First-principles data

GGA-PBEsol run on orthorhombic CoCuGe2(100) surface [Pmn2_1], 3.5-Å-thick slab finished: density of states N(E) averaged over approximately E_F ± 0.2 eV = 1.007 states/eV per atom
GGA-PBEsol run on trigonal CHfMo(11-20) surface [P3m1], 4.7-Å-thick slab finished: density of states N(E) averaged over approximately E_F ± 0.2 eV = 0.612 states/eV per atom
DFT-LDA run on orthorhombic Si2Zr [Cmcm] finished: density of states N(E) averaged over approximately E_F ± 0.2 eV = 0.239 states/eV per atom
GGA-PBEsol run on orthorhombic BFe(001) surface [Pnma], 7.9-Å-thick slab finished: density of states N(E) averaged over approximately E_F ± 0.2 eV = 0.661 states/eV per atom, DOS spin polarization near E_F = -47.05 %, largest atomic spin magnetic moment = 1.800 μ_B
GGA-PBE run on tetragonal Ir2LaSi2(100) surface [I4/mmm], 8.3-Å-thick slab finished: density of states N(E) averaged over approximately E_F ± 0.2 eV = 0.433 states/eV per atom
PW91 run on monoclinic S2Se2SnTi [P2/m], two-dimensional crystal, layer count 2 finished: density of states N(E) averaged over approximately E_F ± 0.2 eV = 0.235 states/eV per atom
r²SCAN run on tetragonal NbO4Ti(100) surface [I-4m2], 5.9-Å-thick slab finished: density of states N(E) averaged over approximately E_F ± 0.2 eV = 0.192 states/eV per atom, DOS spin polarization near E_F = 17.48 %, largest atomic spin magnetic moment = 0.210 μ_B
GGA-PBE run on orthorhombic Ge2NiPd(010) surface [Pmc2_1], 6.0-Å-thick slab finished: density of states N(E) averaged over approximately E_F ± 0.2 eV = 0.537 states/eV per atom
vdW-DF2 run on Hf3S2Se2Te2 [C2/m], sheet, 2 layers finished: density of states N(E) averaged over approximately E_F ± 0.2 eV = 0.172 states/eV per atom
GGA-PBE run on RhO2 [P42/mnm], (100) surface, 6.7 Å film finished: density of states N(E) averaged over approximately E_F ± 0.2 eV = 0.941 states/eV per atom
GGA-PBEsol run on CoFe, (110) film, about 10 Å thick, with Ag for the outermost Fe finished: density of states N(E) averaged over approximately E_F ± 0.2 eV = 0.807 states/eV per atom, DOS spin polarization near E_F = -57.17 %, largest atomic spin magnetic moment = 2.689 μ_B
PBE+rVV10L run on tetragonal Ir3V(100) surface [I4/mmm], 9.5-Å-thick slab finished: density of states N(E) averaged over approximately E_F ± 0.2 eV = 1.054 states/eV per atom
PBE+D3(BJ) run on monoclinic HfNbSe4 [P2/m], two-dimensional crystal, layer count 3 finished: density of states N(E) averaged over approximately E_F ± 0.2 eV = 0.428 states/eV per atom
GGA-PBE run on HfWO4 [P4/mmm] finished: density of states N(E) averaged over approximately E_F ± 0.2 eV = 0.668 states/eV per atom
WC run on Hg, (001) thin film, ≈8 Å thick, Hg → In substitution at the outermost Hg sites (remark: doubtful) finished: density of states N(E) averaged over approximately E_F ± 0.2 eV = 0.550 states/eV per atom
r²SCAN run on monoclinic AlAu(100) surface [P2_1/m], 19.1-Å-thick slab finished: density of states N(E) averaged over approximately E_F ± 0.2 eV = 0.251 states/eV per atom
PW91 run on MgScPtSi [P63mc], (10-10) surface, 11.2 Å film finished: density of states N(E) averaged over approximately E_F ± 0.2 eV = 0.374 states/eV per atom
GGA-PBE run on L12 Fe3Pt [Pm-3m] finished: density of states N(E) averaged over approximately E_F ± 0.2 eV = 1.075 states/eV per atom, mean Fermi velocity ⟨v_F⟩ = 2.913 10⁵ m/s, DOS spin polarization near E_F = -65.02 %, largest atomic spin magnetic moment = 2.697 μ_B; vs measured: ordered moment 2.7 μB (ordered fcc, for Fe)
r²SCAN run on tetragonal AsNiRh(001) surface [P4/nmm], 12.2-Å-thick slab finished: density of states N(E) averaged over approximately E_F ± 0.2 eV = 0.316 states/eV per atom
r²SCAN run on L12 Al3Sc(111) surface, 9.4-Å-thick slab (remark: doubtful) finished: density of states N(E) averaged over approximately E_F ± 0.2 eV = 0.441 states/eV per atom
optB88-vdW run on D022 Al3Nb(100) surface, 5.7-Å-thick slab finished: density of states N(E) averaged over approximately E_F ± 0.2 eV = 0.694 states/eV per atom
GGA-PBEsol run on hcp Cd [P63/mmc] finished: density of states N(E) averaged over approximately E_F ± 0.2 eV = 0.265 states/eV per atom
GGA-PBEsol run on CSi3 [R3m], (11-20) surface, 6.7 Å film finished: density of states N(E) averaged over approximately E_F ± 0.2 eV = 0.332 states/eV per atom
RPBE run on D022 Al3Ta(100) surface [I4/mmm], 7.7-Å-thick slab finished: density of states N(E) averaged over approximately E_F ± 0.2 eV = 0.495 states/eV per atom
GGA-PBEsol run on tetragonal GeIrRuSi [P4mm] finished: density of states N(E) averaged over approximately E_F ± 0.2 eV = 0.469 states/eV per atom
DFT-LDA run on cubic Al3Zn [Pm-3m] finished: density of states N(E) averaged over approximately E_F ± 0.2 eV = 0.375 states/eV per atom, mean Fermi velocity ⟨v_F⟩ = 14.43 10⁵ m/s
GGA-PBEsol run on Ba2AgAuBi2 [P-6m2], (11-20) surface, 7.5 Å film (remark: doubtful) finished: density of states N(E) averaged over approximately E_F ± 0.2 eV = 0.163 states/eV per atom
DFT-LDA run on orthorhombic ordered Ta0.25Nb0.75N(100) surface [Imm2], 7.3-Å-thick slab finished: density of states N(E) averaged over approximately E_F ± 0.2 eV = 0.555 states/eV per atom
GGA-PBEsol run on Ti2SiGe, (010) film, about 7 Å thick (on the ordered crystal's own axes), with Pt for the outermost Ge (remark: doubtful) finished: density of states N(E) averaged over approximately E_F ± 0.2 eV = 0.913 states/eV per atom
DFT-LDA run on Ta2Co [I4/mcm] finished: density of states N(E) averaged over approximately E_F ± 0.2 eV = 0.869 states/eV per atom
DFT-LDA run on orthorhombic Ge2PdPt [Pmn2_1] finished: density of states N(E) averaged over approximately E_F ± 0.2 eV = 0.256 states/eV per atom
GGA-PBEsol run on tetragonal Ga3Ta2(100) surface [P4/m], 9.5-Å-thick slab finished: density of states N(E) averaged over approximately E_F ± 0.2 eV = 0.475 states/eV per atom